Simulation summary

Crystal; Symmetry; Case; Functional; Result
Ca₃PtPd₂Ni₆; C2/m; silver-on-nickel substitution, 1-in-18 replacement; HSE06; "electronic density of states near the Fermi level (within about 0.4 eV) 0.276 states/eV per atom; spin polarization around the Fermi energy -22.15 %; total magnetic moment per cell 9.571 Bohr magnetons; largest local spin magnetic moment μ_spin 0.796 Bohr magnetons"
V₆Pd₃NiAg₂; C2/m; -; LDA; electronic density of states near the Fermi level (within about 0.4 eV) 1.073 states/eV per atom
TiNi₆Ge; P4/mmm; neutral germanium vacancy, supercell of 32 atoms; PBEsol; electronic density of states near the Fermi level (within about 0.4 eV) 0.848 states/eV per atom
Nb₅Si₃; Fmmm; titanium-on-silicon substitution (10-fold site), 1-in-12 replacement; PBEsol; electronic density of states near the Fermi level (within about 0.4 eV) 0.472 states/eV per atom